{"formula": "ZnAl2Se4", "sg": "R-3m", "xc": "HSE06+D3", "a [Å]": 3.841, "c-axis lattice parameter [Å]": 38.77, "density [g/cc]": 4.378, "mean nearest-neighbour (NN) spacing [Å]": 2.383, "d_min(Al–first shell) [Å]": 2.291, "distance from aluminum to the furthest atom in its first coordination sphere [Å]": 2.459, "experimental value": "ZnAl2Se4 (I-4): density 4.37 g/cm³ (direct experimental density, not x-ray)"}